Calculated properties

1. Li2MgCrRe2B6P12 [Cm], temperature: 300: r²SCAN τ_4ph⁻¹/τ_tot⁻¹ for heat-carrying modes (r2SCAN-BTE, T = 300 K) 7.4 %, Λ50 at room temperature (phonon BTE, r2SCAN) 62.2 nm
2. W4Mo3Te6S8 [P-6], temperature: 300: r2SCAN+rVV10 τ_4ph⁻¹/τ_tot⁻¹ for heat-carrying modes (r2SCAN-BTE, T = 300 K) 6.4 %, Λ50 at room temperature (phonon BTE, r2SCAN) 215.0 nm